AlIn3 (I4/mmm) / DFT (LDA) / incompressibility 52 GPa
metallic silver (Ag), (0001)-oriented slab, film thickness ~10 Å / DFT-PBEsol / density of states N(E) averaged over approximately E_F ± 0.2 eV 0.300 states/eV per atom
SnPt3S2Se6 (P3m1), V_Pt^{×} defect (site 1 of 3), 36-site supercell / PBE+D3(BJ) (remark: doubtful: it relaxed to a cell whose proportions differ from the given one's by over 8%) / density of states N(E) averaged over approximately E_F ± 0.4 eV 0.328 states/eV per atom
ScGaAl2As4 (I4/mmm) / DFT-PBEsol / a 5.345 angstrom / unit-cell edge length c 10.65 angstrom
In2GaAs3 (I-4m2), (100) surface, 6.2 Å film / rev-vdW-DF2 / electron affinity 4.81 eV
NbSiAs (P4/nmm) / PET-MAD-S 1.6 (machine-learned potential) / ΔE_f -0.64 eV atom⁻¹
boron nitride (BN), V_N^{×} defect in a sheet, 32-site supercell / DFT (LDA) / electron affinity 3.22 eV
Mn2VSbTe5 (P3m1), sheet, 1 layer / DFT (LDA) (remark: doubtful) / work function φ 5.13 eV